| Crystal | Symmetry | System | Method | Remark | Result |
|---|---|---|---|---|---|
| interface-adjacent O vacancy for o-Hf0.5Zr0.5O2(100) on a-Al2O3 | - | 4.2 Å into the amorphous Al2O3 from interface 1, at a site bonded to 3 Al | HSE06 hybrid DFT | one site in one model; not converged with the cell's size; a lower structure may be missing; this method missed its lab check | transition level above valence band of orthorhombic Hf0.5Zr0.5O2 (+2/0) 3.72 eV; transition level below conduction band of orthorhombic Hf0.5Zr0.5O2 (+2/0) 1.85 eV; transition level above valence band of amorphous Al2O3 (+2/0) 3.23 eV; transition level below conduction band of amorphous Al2O3 (+2/0) 2.20 eV |
| zinc-blende gallium(III) arsenide | F-43m | pair made of substitutional N on the As site and a Ga antisite on the As site (N_As–Ga_As), in its lowest form at each charge | DD-r2SCAN | the spin is unsure | relaxation volume (charge 0) -24.6 Å³; slope of the formation energy with tensile biaxial strain in the (001) plane (charge 0, minimum over orientations) 114 meV/%; slope of the formation energy with tensile biaxial strain in the (001) plane (charge 0, maximum over orientations) 141 meV/%; slope of the formation energy with tensile strain under uniaxial stress along [110] (charge 0, minimum over orientations) 31 meV/%; slope of the formation energy with tensile strain under uniaxial stress along [110] (charge 0, maximum over orientations) 81 meV/% |